- MnCa2GeO6 in P2_1/c: r2SCAN+U mean on site force constant (Ca) 139 N/m, mean on site force constant (Mn) 416 N/m, mean on site force constant (Ge) 362 N/m, mean on site force constant (O) 204 N/m
- InNi2Y2 in Cmmm: DFT (r2SCAN) mean on site force constant (Y) 97 N/m, mean on site force constant (Ni) 82 N/m, mean on site force constant (In) 70 N/m
- RhYB4 in Pbam: DFT (r2SCAN) mean on site force constant (Y) 192 N/m, mean on site force constant (Rh) 250 N/m, mean on site force constant (B) 231 N/m
- AlGaMgTe4 in I-4: r2SCAN+rVV10 mean on site force constant (Mg) 78 N/m, mean on site force constant (Ga) 128 N/m, mean on site force constant (Al) 135 N/m, mean on site force constant (Te) 107 N/m
- CrF4 in C2/c: r2SCAN+U+rVV10 mean on site force constant (Cr) 596 N/m, mean on site force constant (F) 178 N/m
- Ba2H3I in P-3m1: DFT (r2SCAN) mean on site force constant (Ba) 75 N/m, mean on site force constant (H) 32 N/m, mean on site force constant (I) 36 N/m
- MgO in R-3m: DFT (r2SCAN) mean on site force constant (Mg) 189 N/m, mean on site force constant (O) 198 N/m
- alpha-MoNiO4: r2SCAN+U mean on site force constant (Ni) 197 N/m, mean on site force constant (Mo) 801 N/m, mean on site force constant (O) 263 N/m
- Be(OH)2 in P212121: DFT (r2SCAN) mean on site force constant (Be) 284 N/m, mean on site force constant (O) 448 N/m, mean on site force constant (H) 269 N/m
- CrPSeS3 in C2/m: r2SCAN+rVV10 mean on site force constant (Cr) 189 N/m, mean on site force constant (P) 336 N/m, mean on site force constant (Se) 160 N/m, mean on site force constant (S) 158 N/m
- Sc2Ba3TeO9 in P6_3mc: DFT (r2SCAN) mean on site force constant (Ba) 87 N/m, mean on site force constant (Sc) 295 N/m, mean on site force constant (Te) 746 N/m, mean on site force constant (O) 179 N/m
- NiZnF4 in Cmmm: r2SCAN+U mean on site force constant (Zn) 178 N/m, mean on site force constant (Ni) 232 N/m, mean on site force constant (F) 122 N/m
- AgP15 in P-1: r2SCAN+rVV10 mean on site force constant (Ag) 46 N/m, mean on site force constant (P) 193 N/m
- SnAuLa in F-43m: DFT (r2SCAN) mean on site force constant (La) 124 N/m, mean on site force constant (Au) 71 N/m, mean on site force constant (Sn) 84 N/m
- Pd3LaS4 in Pm-3n: DFT (r2SCAN) mean on site force constant (La) 109 N/m, mean on site force constant (Pd) 133 N/m, mean on site force constant (S) 145 N/m
- In4NiSr in Cmcm: DFT (r2SCAN) mean on site force constant (Sr) 70 N/m, mean on site force constant (Ni) 91 N/m, mean on site force constant (In) 72 N/m
- La2GeS5 in P2_1/c: DFT (r2SCAN) mean on site force constant (La) 106 N/m, mean on site force constant (Ge) 264 N/m, mean on site force constant (S) 115 N/m
- In2CuAgTe2Se2 in C2: r2SCAN+rVV10 mean on site force constant (Ag) 52 N/m, mean on site force constant (Cu) 60 N/m, mean on site force constant (In) 121 N/m, mean on site force constant (Te) 121 N/m, mean on site force constant (Se) 115 N/m
- MgSrP3O2N5 in P2_1/c: DFT (r2SCAN) mean on site force constant (Sr) 84 N/m, mean on site force constant (Mg) 160 N/m, mean on site force constant (P) 829 N/m, mean on site force constant (O) 308 N/m, mean on site force constant (N) 452 N/m
- W2Cs3Cl9 in P6_3/mmc: r2SCAN+U+rVV10 mean on site force constant (Cs) 28 N/m, mean on site force constant (W) 267 N/m, mean on site force constant (Cl) 81 N/m
- V4CoCuO12 in P1: r2SCAN+U mean on site force constant (Cu) 155 N/m, mean on site force constant (Co) 164 N/m, mean on site force constant (V) 739 N/m, mean on site force constant (O) 249 N/m
- V2Cs3Cl9 in P6_3/mmc: r2SCAN+U+rVV10 mean on site force constant (Cs) 29 N/m, mean on site force constant (V) 202 N/m, mean on site force constant (Cl) 72 N/m
- CrCs2F6 in Fm-3m: r2SCAN+U mean on site force constant (Cs) 32 N/m, mean on site force constant (Cr) 607 N/m, mean on site force constant (F) 118 N/m
- PtGeS in Pca2_1: DFT (r2SCAN) mean on site force constant (Pt) 266 N/m, mean on site force constant (Ge) 217 N/m, mean on site force constant (S) 186 N/m